r2SCAN meta-GGA run on Y3Zr7Pt6 (space group P-62m, hexagonal) finished: total magnetic moment per atom = 0.00 μB/atom
r2SCAN meta-GGA run on DyGa2 (space group P6/mmm) (remark: 4f moments left out) finished: total magnetic moment per atom = 0.00 μB/atom
r²SCAN+rVV10 run on AgGaTeS (space group I212121) finished: total magnetic moment per atom = 0.00 μB/atom
r²SCAN+rVV10 run on Tl3AlTeI4 (space group P1) finished: total magnetic moment per atom = 0.00 μB/atom
r2SCAN meta-GGA run on LiCa (space group Pm-3m) finished: total magnetic moment per atom = 0.00 μB/atom
r2SCAN meta-GGA run on Tl3PO4 (space group Imm2, orthorhombic) finished: total magnetic moment per atom = 0.00 μB/atom
r2SCAN meta-GGA run on CaLa2Se4 (space group I-42d, tetragonal) finished: total magnetic moment per atom = 0.00 μB/atom
r2SCAN meta-GGA run on Li3Ca3LaN4 (space group Pm, monoclinic) finished: total magnetic moment per atom = 0.00 μB/atom
PBE0 run on CaHgO2 (space group R-3m, rhombohedral) finished: total magnetic moment per atom = 0.00 μB/atom
HSE06+D3 run on HfS2Cl2 (space group P-1, triclinic) finished: total magnetic moment per atom = 0.00 μB/atom
GGA-PBE run on CsCl-type PdCu finished: total magnetic moment per atom = 0.00 μB/atom
r2SCAN meta-GGA run on Ba4Al5 (space group P-3m1, trigonal) finished: total magnetic moment per atom = 0.00 μB/atom
r2SCAN meta-GGA run on ZrBe2 (space group P6/mmm, hexagonal) finished: total magnetic moment per atom = 0.00 μB/atom
r²SCAN+rVV10 run on GeRuSe (space group Pbca, orthorhombic) finished: total magnetic moment per atom = 0.00 μB/atom
r2SCAN meta-GGA run on TiNbPt8 (space group P-3m1, trigonal) finished: total magnetic moment per atom = 0.00 μB/atom
r2SCAN meta-GGA run on KAg2SbS4 (space group I-42m, tetragonal) finished: total magnetic moment per atom = 0.00 μB/atom
r2SCAN meta-GGA run on Zr2Pt2GaSb (space group P-4m2) finished: total magnetic moment per atom = 0.00 μB/atom
r2SCAN meta-GGA run on NbMo3ReSn (space group Cmcm, orthorhombic) finished: total magnetic moment per atom = 0.00 μB/atom
r2SCAN meta-GGA run on TlRhSe2 (space group R-3m, rhombohedral) finished: total magnetic moment per atom = 0.00 μB/atom
r²SCAN+rVV10 run on Cs2KH3 (space group P4/mmm, tetragonal) finished: total magnetic moment per atom = 0.00 μB/atom
r2SCAN meta-GGA run on LiCa3SbO6 (space group R-3c, rhombohedral) finished: total magnetic moment per atom = 0.00 μB/atom
r2SCAN meta-GGA run on BaSnGe3O9 (space group P-6c2, hexagonal) finished: total magnetic moment per atom = 0.00 μB/atom
r2SCAN meta-GGA run on K2NiH4 (space group I4/mmm, tetragonal) finished: total magnetic moment per atom = 0.00 μB/atom
r²SCAN+rVV10 run on SrZrTeO6 (space group P312, trigonal) finished: total magnetic moment per atom = 0.00 μB/atom